We ran MACE-MPA-0 (machine-learned potential) on AlGaP2Te4Se4 in P1 (-0.5% uniaxial strain along [100]) and found that its cell volume per atom is 31.4 Å3/atom.

We ran RPA@r2SCAN on O3 Se1 Zn4 in I-42m, #121 (remark: doubtful: it includes the strain energy of another functional's geometry) and found that its formation energy per atom is -1.40 eV per atom.